DFT results

| compound | symmetry | system | method | nearest-neighbor distance averaged over all atoms [Å] | film thickness measured between the outermost atomic centers [Å] | shortest interatomic distance [Å] |
|---|---|---|---|---|---|---|
| ZrTe2 | C2/m | (010) surface, 11.6 Å film | PBEsol | 2.850 | 10.25 | 2.722 |